Relaxed structures from a DFT study of these cases:
- an O vacancy with added S near the interface of amorphous Al2O3 on amorphous InGaZnO4
- an O vacancy near the interface of amorphous Al2O3 on amorphous InGaZnO4

They can include metastable forms and reference structures, such as a clean host or a free molecule. Learned potentials proposed many of the starting structures, and made any amorphous part.

A periodic cell (Al52Ga20In20O157SZn20, charge +4), relaxed in r2SCAN:
270
Lattice="11 0 0 0 11 0 0 0 25.6374" pbc="T T T"
O 0.223 10.014 0.183
In 2.53 3.856 0.398
Zn 3.52 0.519 0.646
Zn 5.989 10.05 0.835
O 5.713 2.979 1.026
In 9.311 9.051 1.027
Ga 5.696 4.883 1.151
O 3.926 5.4 1.16
In 10.955 6.08 1.176
In 3.196 7.362 1.188
O 1.217 7.839 1.192
O 9.316 4.23 1.299
Zn 10.926 3.057 1.531
O 10.989 1.169 1.596
O 3.02 2.151 1.631
O 3.336 9.764 1.624
Zn 1.446 9.823 1.725
S 5.967 7.783 1.968
O 1.036 4.508 2.157
O 5.684 0.107 2.405
Ga 5.965 1.917 2.458
O 9.832 7.338 2.523
O 8.874 10.368 2.574
O 6.692 4.963 2.725
O 4.582 7.662 2.887
O 7.116 7.832 3.008
Ga 10.365 0.309 3.112
Zn 8.332 3.628 3.064
O 7.634 1.899 3.19
O 0.496 9.75 3.408
Ga 3.02 2.035 3.454
Zn 8.376 6.329 3.513
O 1.588 6.778 3.564
In 4.228 9.957 3.582
O 4.858 2.536 3.849
Ga 0.126 7.898 3.796
Ga 1.601 4.91 3.891
Zn 5.325 4.699 4.056
O 2.864 0.395 4.217
O 9.336 4.707 4.235
In 7.549 10.937 4.167
O 1.815 3.053 4.333
O 3.496 5.068 4.488
Zn 3.352 6.982 4.54
O 10.356 1.277 4.644
O 5.904 9.774 4.781
Zn 1.576 10.127 5.026
O 3.067 8.798 5.063
O 8.016 6.811 5.432
Zn 0.207 2.874 5.514
In 6.401 7.999 5.537
Ga 5.696 2.413 5.606
O 6.326 4.159 5.634
O 10.879 8.007 5.584
O 1.004 4.954 5.744
O 8.778 10.009 5.662
O 6.902 1.104 5.898
In 8.597 4.772 6.165
O 4.848 6.825 6.196
In 2.841 3.983 6.318
In 9.825 0.576 6.609
O 4.131 2.246 6.562
Zn 0.514 6.509 6.721
O 0.926 10.713 6.75
In 9.098 8.198 6.758
O 9.696 2.81 6.951
Zn 2.716 0.888 7.066
O 1.486 2.527 7.114
In 3.715 8.35 7.075
O 4.206 10.403 7.32
Zn 5.711 5.306 7.399
O 9.719 6.188 7.495
O 7.011 8.718 7.554
In 6.473 10.86 7.573
O 1.768 7.724 7.69
O 7.502 4.498 7.923
O 4.021 4.454 7.971
Ga 0.872 9.367 8.008
O 8.495 0.435 8.262
In 8.091 2.576 8.548
O 10.159 8.933 8.522
O 6.07 1.874 8.568
Ga 4.405 2.699 8.562
In 0.288 3.095 8.742
O 3.356 1.163 9.108
Zn 8.696 5.525 9.1
O 4.195 8.374 9.141
O 5.866 6.163 9.213
Ga 3.955 10.271 9.248
O 10.987 1.067 9.266
O 1.988 9.789 9.429
In 6.33 8.172 9.584
O 9.536 3.817 9.684
Zn 2.236 7.66 9.717
O 5.836 10.376 9.709
O 1.697 3.903 10.027
Zn 1.652 0.604 10.057
Ga 9.992 7.912 10.115
O 8.297 7.112 10.177
In 9.433 0.193 10.316
Ga 4.698 5.309 10.316
O 4.55 3.439 10.373
O 0.48 6.933 10.438
Zn 6.097 1.255 10.507
O 7.982 1.71 10.581
O 3.198 6.386 10.79
Ga 2.909 3.032 11.204
O 9.736 9.366 11.241
In 1.2 5.298 11.628
O 2.214 1.414 11.67
In 9.185 2.989 11.716
O 3.424 9.369 11.796
O 5.458 5.927 11.995
Zn 7.513 6.352 11.955
Ga 4.254 7.516 11.956
O 5.92 8.488 11.97
O 5.252 1.2 12.209
O 10.092 0.965 12.3
O 0.054 3.517 12.349
Zn 5.01 10.323 12.432
O 8.206 4.66 12.453
O 2.818 4.199 12.602
Ga 0.841 1.299 12.861
Ga 9.801 8.963 13.039
O 8.32 7.777 13.228
Ga 2.27 9.121 13.237
Zn 4.392 4.875 13.384
O 0.532 8.275 13.371
O 3.242 7.371 13.467
Ga 5.996 2.015 13.642
O 0.473 5.584 13.611
O 7.869 2.195 13.696
Ga 6.699 8.452 13.763
O 1.457 10.758 13.756
O 5.912 3.819 13.976
Al 0.011 3.953 14.127
Al 7.746 4.101 14.064
O 6.261 10.2 14.088
O 0.518 2.187 14.439
O 9.512 10.027 14.511
Al 0.625 6.976 14.585
In 9.383 1.142 14.772
O 9.371 3.815 14.917
O 7.441 5.596 15.079
O 3.022 9.243 15.083
O 5.711 7.622 15.219
O 5.355 1.476 15.345
O 4.094 5.683 15.299
Al 3.594 7.514 15.268
Al 1.812 10.456 15.48
O 10.207 7.27 15.572
O 3.011 3.325 15.744
O 1.943 6.747 15.698
Al 6.21 10.964 15.675
Al 5.783 5.723 15.818
O 0.657 4.203 15.932
Al 2.414 4.996 15.986
Al 8.665 6.511 16.017
Al 9.802 9.013 15.953
Al 1.333 2.451 16.103
O 7.86 0.373 16.214
O 2.171 0.916 16.309
O 8.178 8.273 16.301
Al 4.572 2.763 16.358
O 0.414 9.699 16.357
O 10.443 1.889 16.672
Al 9.753 3.605 16.724
O 5.692 4.13 16.769
O 5.529 9.785 16.812
Al 6.51 8.233 16.878
O 8.948 5.219 17.244
O 3.917 7.665 17.247
O 8.048 2.913 17.33
O 6.609 6.416 17.395
Al 7.217 4.434 17.63
Al 7.937 1.229 17.752
O 2.375 5.186 17.767
Al 4.178 9.292 17.818
O 4.248 1.925 17.875
O 2.732 10.142 17.865
O 1.525 2.56 18.038
Al 2.606 1.016 18.128
Al 0.952 9.59 18.065
Al 2.642 6.848 18.191
O 10.361 3.614 18.541
O 1.285 7.898 18.493
O 6.484 0.631 18.601
Al 10.848 1.796 18.625
O 10.189 9.139 18.642
Al 1.204 4.239 18.742
O 6.781 8.564 18.656
O 0.835 0.21 18.837
O 9.246 0.849 18.872
Al 7.224 6.863 19.148
Al 9.469 5.08 19.276
O 8.979 6.847 19.282
Al 5.064 1.581 19.424
O 7.351 4.855 19.362
O 0.25 5.704 19.445
Al 10.686 7.502 19.351
Al 6.426 10.109 19.58
O 4.663 9.301 19.728
Al 9.44 10.307 19.71
O 3.479 6.643 19.773
O 3.369 0.888 19.894
O 2.17 4.05 20.266
O 0.467 1.941 20.432
O 5.873 2.872 20.433
O 6.04 6.626 20.509
O 7.913 9.924 20.531
Al 4.63 7.678 20.618
Al 0.962 0.207 20.695
Al 6.112 4.717 20.784
O 2.086 9.715 20.848
O 5.654 0.332 20.86
Al 3.76 10.483 20.936
O 9.576 4.8 21.038
Al 2.966 5.436 20.967
O 10.973 7.656 21.085
O 10.378 10.497 21.147
Al 1.445 2.928 21.445
Al 0.098 5.79 21.602
Al 6.54 1.709 21.73
O 4.427 4.748 21.745
Al 1.583 8.189 21.783
O 1.849 6.361 21.911
O 8.249 2.264 22.08
O 3.735 8.126 22.077
Al 8.713 3.966 22.253
O 7.09 4.745 22.319
Al 7.828 9.78 22.263
O 1.113 0.468 22.498
O 2.825 2.398 22.466
O 0.645 4.062 22.454
O 3.928 10.836 22.738
O 6.343 9.047 22.756
Al 4.192 3.393 22.898
Al 10.712 10.315 22.907
O 7.201 0.292 23.071
O 5.623 2.384 23.086
O 9.235 9.159 23.085
O 10.406 6.051 23.239
Al 2.571 0.834 23.312
O 0.82 8.897 23.318
Al 8.496 1.435 23.689
Al 6.702 5.71 23.728
Al 9.545 7.478 23.668
Al 5.455 10.565 23.65
Al 4.059 7.935 23.794
O 9.332 3.819 23.939
O 7.865 7.006 23.882
O 10.012 0.619 24.088
Al 0.099 4.365 24.082
O 5.374 6.783 24.058
Al 6.617 8.212 24.351
O 4.119 3.473 24.658
O 2.68 7.84 24.82
O 5.041 9.15 24.757
O 2.104 0.655 24.967
O 7.566 2.143 25.021
Al 5.674 2.367 24.952
O 5.204 0.642 25.133
Al 0.953 8.422 25.055
O 0.518 2.799 25.21
O 1.107 5.287 25.231
O 6.825 4.84 25.258
O 10.228 7.645 25.312
Al 0.351 0.925 25.406
Ga 8.321 3.753 25.498
O 7.506 9.124 25.626

A periodic cell (Al52Ga20In20O157SZn20, charge +5, net moment 1 μB), relaxed in r2SCAN:
270
Lattice="11 0 0 0 11 0 0 0 25.6374" pbc="T T T"
O 7.487 9.133 -0.002
O 0.229 10.003 0.196
In 2.502 3.817 0.357
Zn 6.116 10.271 0.639
Zn 3.593 0.478 0.69
O 5.706 2.908 0.999
Ga 5.628 4.767 1.097
In 10.91 6.048 1.129
In 9.31 9.034 1.058
O 3.896 5.379 1.172
O 1.152 7.807 1.19
O 9.298 4.207 1.296
In 3.132 7.316 1.255
Zn 10.924 3.049 1.534
O 0.033 1.164 1.613
O 3.003 2.141 1.614
O 3.35 9.504 1.697
Zn 1.476 9.794 1.694
S 6.038 7.63 1.923
O 5.362 0.174 2.114
O 1.01 4.524 2.156
Ga 5.929 1.876 2.461
O 9.914 7.308 2.566
O 7.337 7.762 2.64
O 8.94 10.353 2.617
O 6.633 4.951 2.662
O 4.862 7.478 2.929
Zn 8.245 3.641 3.024
Ga 10.454 0.292 3.129
O 7.592 1.86 3.185
Ga 3.006 2.02 3.432
O 0.582 9.744 3.418
O 1.762 6.8 3.516
Zn 8.54 6.356 3.599
In 4.292 9.959 3.566
O 4.844 2.507 3.849
Ga 0.259 7.881 3.76
Ga 1.657 4.908 3.853
Zn 5.349 4.669 4.053
O 2.902 0.368 4.177
In 7.785 0.022 4.316
O 1.796 3.033 4.307
O 9.287 4.643 4.251
O 6.144 9.68 4.425
O 3.527 5.031 4.508
Zn 3.423 6.943 4.637
O 10.277 1.249 4.672
Zn 1.673 10.084 5.03
O 3.214 8.793 5.076
O 7.973 6.853 5.403
Zn 0.14 2.9 5.457
O 10.927 7.95 5.538
Ga 5.664 2.378 5.611
O 6.34 4.106 5.627
In 6.386 8.095 5.634
O 1.002 4.956 5.678
O 8.9 10.043 5.803
O 6.821 1.034 5.926
In 8.536 4.747 6.172
O 4.881 6.83 6.233
In 2.807 3.936 6.298
O 4.1 2.214 6.563
Zn 0.523 6.474 6.716
In 9.146 8.175 6.742
O 1.018 10.663 6.749
In 9.968 0.596 6.782
O 9.665 2.828 6.96
Zn 2.712 0.868 7.093
O 1.426 2.511 7.079
In 3.732 8.327 7.151
Zn 5.684 5.309 7.442
O 4.244 10.375 7.354
O 9.709 6.17 7.46
O 7.011 8.743 7.592
O 1.785 7.683 7.698
In 6.472 10.886 7.681
O 3.989 4.442 7.935
O 7.471 4.527 7.947
Ga 0.9 9.323 8.018
O 8.47 0.461 8.306
O 10.179 8.916 8.509
O 6.048 1.9 8.587
In 8.068 2.605 8.576
Ga 4.378 2.708 8.566
In 0.276 3.126 8.73
O 10.951 1.037 9.117
O 3.33 1.161 9.096
Zn 8.698 5.542 9.104
O 5.834 6.173 9.244
O 4.191 8.377 9.205
Ga 3.944 10.273 9.303
O 1.979 9.786 9.447
In 6.327 8.175 9.648
O 9.533 3.833 9.686
Zn 2.228 7.657 9.764
O 5.818 10.399 9.771
Zn 1.595 0.622 10.013
O 1.686 3.903 10.023
Ga 9.989 7.926 10.128
O 8.293 7.122 10.18
In 9.415 0.218 10.312
O 4.532 3.443 10.372
Ga 4.699 5.31 10.375
O 0.469 6.932 10.438
Zn 6.074 1.31 10.547
O 7.959 1.748 10.597
O 3.187 6.38 10.825
Ga 2.893 3.027 11.207
O 9.724 9.384 11.234
O 2.175 1.408 11.627
In 1.196 5.303 11.644
In 9.181 3.002 11.734
O 3.428 9.382 11.802
O 5.453 5.933 12.033
Zn 7.518 6.37 11.988
Ga 4.25 7.523 11.983
O 5.921 8.489 11.979
O 10.12 0.987 12.207
O 5.223 1.223 12.237
O 0.051 3.537 12.357
O 8.203 4.674 12.463
Zn 5.009 10.338 12.451
O 2.814 4.188 12.606
Ga 0.834 1.303 12.861
Ga 9.799 8.992 13.039
O 8.32 7.804 13.23
Ga 2.265 9.137 13.243
Zn 4.378 4.864 13.415
O 0.524 8.293 13.368
O 3.222 7.388 13.479
O 0.471 5.598 13.621
Ga 6.003 2.02 13.661
O 7.881 2.198 13.697
Ga 6.701 8.469 13.783
O 1.455 10.774 13.757
O 5.916 3.824 13.985
Al 0 3.968 14.136
Al 7.742 4.117 14.075
O 6.256 10.217 14.097
O 0.487 2.187 14.438
O 9.509 10.063 14.506
Al 0.615 6.996 14.589
In 9.37 1.171 14.833
O 9.362 3.828 14.928
O 7.435 5.618 15.079
O 3.012 9.259 15.089
O 5.7 7.637 15.222
O 4.085 5.696 15.302
Al 3.58 7.529 15.28
O 5.354 1.491 15.359
Al 1.802 10.471 15.485
O 10.194 7.294 15.571
O 3.001 3.34 15.742
O 1.931 6.76 15.706
Al 6.2 10.976 15.69
Al 5.776 5.741 15.821
O 0.648 4.211 15.933
Al 9.79 9.037 15.949
Al 2.402 5.01 15.992
Al 8.654 6.533 16.025
Al 1.323 2.463 16.106
O 7.851 0.382 16.234
O 2.161 0.931 16.311
O 8.163 8.299 16.294
Al 4.563 2.781 16.362
O 0.401 9.719 16.359
O 10.435 1.906 16.683
Al 9.749 3.627 16.735
O 5.684 4.148 16.771
O 5.514 9.796 16.817
Al 6.498 8.248 16.883
O 8.945 5.237 17.248
O 3.906 7.676 17.25
O 8.041 2.929 17.331
O 6.609 6.431 17.393
Al 7.209 4.451 17.631
Al 7.923 1.25 17.768
O 2.363 5.198 17.772
Al 4.163 9.302 17.821
O 4.234 1.942 17.876
O 2.72 10.158 17.871
O 1.514 2.572 18.043
Al 2.595 1.032 18.13
Al 0.94 9.604 18.069
Al 2.63 6.861 18.196
O 10.355 3.631 18.55
O 1.272 7.91 18.493
O 6.467 0.645 18.6
Al 10.841 1.811 18.639
O 10.181 9.154 18.645
O 6.762 8.574 18.658
O 0.818 0.221 18.849
Al 1.199 4.251 18.752
O 9.235 0.873 18.884
Al 7.216 6.878 19.152
Al 9.459 5.097 19.278
O 8.973 6.864 19.283
Al 5.052 1.597 19.42
O 7.348 4.873 19.362
Al 10.677 7.519 19.356
O 0.246 5.716 19.463
Al 6.413 10.121 19.579
O 4.648 9.311 19.735
Al 9.437 10.326 19.708
O 3.469 6.659 19.779
O 3.358 0.907 19.892
O 2.175 4.053 20.268
O 0.461 1.947 20.447
O 5.873 2.888 20.418
O 6.031 6.638 20.513
O 7.909 9.93 20.512
Al 4.62 7.689 20.632
Al 0.943 0.214 20.71
Al 6.106 4.732 20.778
O 2.063 9.719 20.846
O 5.654 0.345 20.862
Al 3.728 10.491 20.912
O 9.562 4.819 21.04
Al 2.959 5.448 20.967
O 10.961 7.67 21.092
O 10.356 10.511 21.163
Al 1.451 2.933 21.448
Al 0.088 5.801 21.59
Al 6.551 1.724 21.704
O 4.422 4.76 21.743
Al 1.578 8.189 21.786
O 1.836 6.362 21.914
O 8.257 2.269 22.071
O 3.716 8.12 22.095
Al 8.706 3.973 22.247
Al 7.839 9.778 22.239
O 7.084 4.754 22.317
O 0.635 4.067 22.441
O 1.107 0.461 22.523
O 2.814 2.402 22.494
O 6.348 9.038 22.718
O 3.904 10.832 22.701
Al 4.19 3.403 22.886
Al 10.707 10.306 22.918
O 7.213 0.286 23.046
O 5.632 2.407 23.055
O 9.224 9.153 23.09
O 10.397 6.053 23.24
Al 2.572 0.823 23.33
O 0.811 8.887 23.328
Al 5.446 10.551 23.553
Al 8.51 1.423 23.668
Al 6.68 5.709 23.725
Al 9.523 7.473 23.663
Al 4.028 7.929 23.817
O 9.332 3.817 23.936
O 7.844 7.005 23.902
O 10.016 0.607 24.106
Al 0.089 4.372 24.057
O 5.359 6.786 24.077
Al 6.593 8.219 24.328
O 4.139 3.495 24.652
O 5.036 9.171 24.718
Al 5.688 2.365 24.9
O 2.663 7.82 24.856
O 2.15 0.616 25.006
O 5.209 0.647 25.024
O 7.573 2.12 25.006
Al 0.938 8.399 25.056
O 0.537 2.781 25.21
O 6.799 4.803 25.24
O 1.096 5.273 25.215
O 10.182 7.642 25.318
Al 0.377 0.905 25.415
Ga 8.314 3.738 25.48

A periodic cell (Al52Ga20In20O157SZn20, charge +3, net moment 1 μB), relaxed in r2SCAN:
270
Lattice="11 0 0 0 11 0 0 0 25.6374" pbc="T T T"
O 0.303 10.029 0.105
In 2.541 3.846 0.422
Zn 3.565 0.483 0.692
Zn 5.949 10.069 0.719
O 5.702 3.027 1.001
Ga 5.693 4.952 1.161
O 3.883 5.39 1.202
In 10.902 6.031 1.151
O 1.112 7.802 1.2
In 9.059 8.847 1.194
O 9.308 4.192 1.289
In 3.099 7.337 1.311
O 0.035 1.128 1.614
O 3.004 2.146 1.641
Zn 10.929 3.014 1.567
O 3.29 9.567 1.655
Zn 1.405 9.81 1.683
S 5.947 7.622 1.76
O 5.324 0.192 2.113
O 1.018 4.496 2.165
Ga 5.903 1.902 2.406
O 7.348 7.727 2.443
O 9.885 7.237 2.61
O 8.917 10.324 2.623
O 6.721 4.926 2.741
O 4.794 7.57 2.924
Ga 10.431 0.258 3.122
O 7.568 1.822 3.137
Zn 8.312 3.549 3.065
O 0.559 9.719 3.428
Ga 3.015 1.994 3.46
Zn 8.352 6.262 3.49
O 1.754 6.783 3.509
In 4.276 9.908 3.534
O 4.855 2.505 3.849
Ga 0.232 7.848 3.773
Ga 1.663 4.896 3.864
Zn 5.358 4.655 4.065
O 2.916 0.347 4.216
O 9.321 4.611 4.245
In 7.743 0.005 4.29
O 1.804 3.02 4.326
O 6.118 9.687 4.441
O 3.532 5.016 4.507
O 10.262 1.257 4.644
Zn 3.475 6.935 4.576
Zn 1.661 10.056 5.035
O 3.191 8.766 5.075
O 7.989 6.835 5.357
Zn 0.137 2.905 5.452
Ga 5.676 2.369 5.603
O 6.341 4.102 5.647
O 10.959 7.972 5.563
In 6.396 8.071 5.604
O 1.01 4.954 5.689
O 8.878 10.032 5.783
O 6.858 1.05 5.936
In 8.552 4.765 6.152
O 4.891 6.808 6.229
In 2.818 3.945 6.313
O 4.118 2.22 6.572
In 9.942 0.588 6.734
Zn 0.54 6.477 6.722
In 9.15 8.17 6.725
O 1.003 10.675 6.757
O 9.687 2.812 6.972
Zn 2.722 0.865 7.064
O 1.446 2.51 7.091
In 3.735 8.314 7.126
O 4.251 10.374 7.343
Zn 5.701 5.299 7.424
O 9.717 6.177 7.459
O 7.024 8.731 7.583
O 1.789 7.68 7.721
In 6.498 10.873 7.668
O 7.494 4.524 7.939
O 4.003 4.443 7.962
Ga 0.9 9.327 8.019
O 8.496 0.454 8.322
O 10.182 8.913 8.524
O 6.069 1.895 8.596
In 8.09 2.6 8.566
Ga 4.395 2.699 8.562
In 0.286 3.122 8.731
O 3.346 1.162 9.101
Zn 8.707 5.55 9.091
O 10.965 1.071 9.235
O 5.86 6.16 9.243
O 4.206 8.372 9.193
Ga 3.96 10.271 9.272
O 1.996 9.784 9.447
In 6.343 8.17 9.613
O 9.54 3.844 9.691
Zn 2.241 7.663 9.759
O 5.821 10.399 9.782
Zn 1.633 0.612 10.028
O 1.69 3.913 10.037
Ga 10.001 7.934 10.137
O 8.31 7.121 10.196
In 9.42 0.219 10.354
O 4.547 3.436 10.382
Ga 4.702 5.306 10.35
Zn 6.084 1.31 10.539
O 0.486 6.952 10.483
O 7.975 1.75 10.62
O 3.198 6.38 10.826
Ga 2.901 3.033 11.201
O 9.759 9.387 11.274
O 2.19 1.416 11.651
In 9.191 3.033 11.722
In 1.215 5.315 11.658
O 3.435 9.367 11.818
O 5.459 5.927 12.025
Zn 7.515 6.369 11.967
Ga 4.259 7.517 11.985
O 5.93 8.482 12.001
O 5.24 1.217 12.241
O 10.097 1.003 12.339
O 0.037 3.588 12.367
Zn 5.038 10.328 12.416
O 8.196 4.68 12.477
O 2.826 4.184 12.611
Ga 0.857 1.303 12.881
Ga 9.815 8.962 13.071
O 8.334 7.782 13.251
Ga 2.28 9.125 13.255
Zn 4.392 4.867 13.399
O 0.545 8.282 13.418
O 3.239 7.376 13.494
Ga 6.004 2.025 13.664
O 7.874 2.214 13.731
O 0.561 5.597 13.682
Ga 6.714 8.463 13.783
O 1.47 10.769 13.77
O 5.915 3.828 14.006
Al 7.752 4.115 14.087
O 6.28 10.214 14.094
Al 0.025 3.982 14.152
O 0.562 2.236 14.435
O 9.524 10.026 14.542
Al 0.648 6.999 14.649
In 9.386 1.138 14.772
O 9.386 3.851 14.933
O 7.444 5.615 15.092
O 3.043 9.261 15.095
O 5.71 7.635 15.227
O 4.102 5.696 15.302
Al 3.618 7.534 15.288
O 5.361 1.484 15.362
Al 1.834 10.472 15.491
O 10.216 7.28 15.624
O 3.019 3.337 15.731
Al 6.215 10.971 15.682
Al 5.788 5.735 15.829
O 1.967 6.777 15.77
O 0.667 4.22 15.995
Al 2.445 5.009 15.997
Al 8.663 6.523 16.042
Al 9.809 9.028 16.007
Al 1.339 2.468 16.105
O 7.867 0.367 16.218
O 2.18 0.939 16.31
O 8.171 8.283 16.313
Al 4.577 2.78 16.357
O 0.44 9.715 16.357
O 10.437 1.885 16.648
Al 9.738 3.596 16.738
O 5.689 4.146 16.779
O 5.526 9.797 16.811
Al 6.5 8.242 16.888
O 8.028 2.91 17.322
O 8.924 5.214 17.259
O 3.948 7.681 17.264
O 6.603 6.43 17.403
Al 7.208 4.435 17.648
Al 7.937 1.228 17.751
O 2.482 5.17 17.774
Al 4.187 9.307 17.835
O 4.248 1.955 17.876
O 2.755 10.181 17.86
O 1.515 2.571 18.041
Al 2.614 1.045 18.128
Al 0.979 9.62 18.062
Al 2.641 6.86 18.17
O 1.334 7.958 18.502
O 6.476 0.639 18.584
Al 10.842 1.798 18.645
O 10.317 3.57 18.553
Al 1.173 4.283 18.647
O 10.187 9.138 18.586
O 6.753 8.581 18.662
O 0.835 0.221 18.847
O 9.248 0.836 18.863
O 0.186 5.76 19.048
Al 9.48 5.121 19.221
Al 7.205 6.882 19.161
O 8.951 6.885 19.302
Al 10.699 7.49 19.282
Al 5.071 1.599 19.417
O 7.346 4.874 19.372
Al 6.42 10.129 19.587
O 4.651 9.32 19.747
Al 9.448 10.29 19.69
O 3.425 6.684 19.798
O 3.367 0.92 19.88
O 2.02 4.139 20.261
O 5.877 2.897 20.405
O 0.441 1.925 20.458
O 6.001 6.64 20.504
O 7.918 9.936 20.509
Al 4.598 7.699 20.643
Al 0.949 0.201 20.716
O 5.662 0.368 20.842
Al 6.1 4.732 20.774
O 2.076 9.723 20.836
Al 3.733 10.512 20.91
O 9.676 4.844 20.999
Al 2.928 5.455 20.964
O 0.038 7.563 21.021
O 10.382 10.454 21.138
Al 1.386 2.968 21.438
Al 6.557 1.747 21.713
O 4.399 4.746 21.702
Al 0.094 5.81 21.764
Al 1.603 8.178 21.779
O 8.263 2.321 22.035
O 1.849 6.329 22.002
O 3.67 8.128 22.096
Al 8.753 4.023 22.217
Al 7.826 9.823 22.243
O 7.116 4.793 22.288
O 2.784 2.426 22.432
O 1.107 0.435 22.523
O 0.599 4.053 22.517
O 6.317 9.099 22.685
O 3.905 10.879 22.68
Al 4.16 3.41 22.873
Al 10.698 10.296 22.922
O 7.211 0.346 23.016
O 5.621 2.447 23.047
O 9.21 9.164 23.066
Al 2.566 0.862 23.312
O 10.296 6.062 23.303
O 0.776 8.837 23.302
Al 5.427 10.597 23.576
Al 8.516 1.495 23.661
Al 6.67 5.726 23.709
Al 9.472 7.512 23.72
Al 3.97 7.918 23.824
O 9.31 3.76 23.931
O 7.794 7.047 23.863
O 5.324 6.793 24.006
O 10.003 0.628 24.065
Al 0.077 4.228 24.162
Al 6.538 8.246 24.275
O 4.092 3.495 24.63
O 4.971 9.181 24.67
Al 5.652 2.396 24.922
O 2.622 7.801 24.875
O 2.166 0.711 24.983
O 5.179 0.675 25.028
O 7.535 2.147 24.996
Al 0.902 8.418 25.072
O 0.483 2.745 25.234
O 6.816 4.869 25.241
O 1.071 5.232 25.233
Al 0.374 0.875 25.404
O 10.116 7.674 25.372
Ga 8.279 3.747 25.499
O 7.443 9.184 25.527
